Calculations on Bi3CdMg3Cs in Pmm2 with r2SCAN+rVV10 yield a formation energy from the elements of -0.42 eV per atom.
Calculations on FeCs4S2I2 in Immm with r²SCAN yield a largest local moment of 3.00 μB, a saturation magnetisation μ_0M_s of 0.00 T and an energy advantage of parallel spin alignment over the best alternative arrangement of -370 meV per magnetic atom.
Calculations on EuO3H3 in P2_1/m with PBEsol with Hubbard-I f levels yield a calculated electronic gap E_g in the Hubbard-I treatment, where it is closed or a 4f state defines it of 3.6 eV.
With r²SCAN, we obtain for Ti2SiC in P6_3/mmc a crystal density of 4.38 g/cc, a formation energy with respect to competing phases of 34 meV atom⁻¹, a cohesive energy of 6.27 eV per atom and a total DOS at the Fermi energy of 0.40 per eV per atom.
With GGA-PBE, we obtain for TbGa in Cmcm a bulk modulus B_0 of 66 GPa.
Calculations on Ru4B5P in P-6m2 with r²SCAN yield a magnetic moment per atom of 0.00 Bohr magnetons per atom.
With HSE, we obtain for NaAgC2N2 in C2/c a calculated E_g (direct) of 3.89 eV.
Calculations on HfK2Cl6 in I4/m with HSEsol yield a formation energy from the elements of -2.13 eV per atom. When HfK2Cl6 (Fm-3m) is measured, the formation enthalpy is -1957 kJ/mol (298 K).
With r2SCAN+D4, we obtain for VS in Cmcm a crystal density of 4.44 g/cc and a formation energy with respect to competing phases of 5 meV atom⁻¹. In experiments on VS (hexagonal, P63/mmc), the density is 4.89 g/cm³ (theoretical density).
Calculations on MnNaCs2F6 in C2/m with r2SCAN+U (remark: the magnetic order is undecided) yield a largest local moment of 3.31 μB, a saturation magnetisation μ_0M_s of 0.27 T and an energy advantage of parallel spin alignment over the best alternative arrangement of 0.0 meV per magnetic atom.
Calculations on Li4SiO4 in Cmcm with r²SCAN yield a crystal density of 2.48 g/cc, a formation energy with respect to competing phases of -33 meV atom⁻¹ and a cohesive energy of 5.03 eV per atom. In experiments on Li4SiO4 (P21/m), the density is 2.389 g/cm³ (ceramic, biphasic sample with nominal 80 mol% Li2TiO3, XRD Rietveld refinement).
With r²SCAN, we obtain for Na2Ba2Au12Ga3 in C2/m a formation energy from the elements of -0.41 eV per atom.
Calculations on ScYLi2O4 in P2/c (ion: Li, by: vacancy, directions: 1) with a learned potential (on structures that it relaxed and DFT didn't) yield an activation energy for lithium migration by the vacancy mechanism along the most favourable path, from a machine-learned interatomic potential of 0.62 eV.
With GGA-PBE, we obtain for MoV3SiB4 in Pmmn a bulk modulus B_0 of 263 GPa.
With r2SCAN+U, we obtain for Rb4CrO(CO3)2(HCO3) in Pm a formation energy with respect to competing phases of 55 meV atom⁻¹.
Calculations on AlOHF2 in I4_1/amd with r2SCAN+rVV10 yield a volume of 11.7 Å3/atom.
Calculations on K7Rb2Cl9 in Amm2 with r2SCAN+rVV10 yield a crystal density of 2.03 g/cc, a formation energy with respect to competing phases of 66 meV atom⁻¹ and a cohesive energy of 3.33 eV per atom.
With optB86b-vdW, we obtain for AgNa2Br3 in P4/nmm a calculated energy band gap of 1.66 eV.
With r2SCAN+U, we obtain for MoNiO3 in R3c a crystal density of 6.25 g/cc and a formation energy with respect to competing phases of 80 meV atom⁻¹.
Calculations on Ce3Ni2Si2N3 in I4/mmm with r²SCAN yield a formation energy from the elements of -1.31 eV per atom.
With r²SCAN, we obtain for Al6PtMo in Pmn2_1 a volume of 18.5 Å3/atom.
Calculations on AlOF in Pnma with HSE yield a calculated E_g (direct) of 7.28 eV.
With r2SCAN+rVV10, we obtain for LiVO3 in Pnma a magnetic moment per atom of 0.00 Bohr magnetons per atom.
With r²SCAN, we obtain for Eu2Li2H5F in P4/mmm a volume of 10.5 Å3/atom.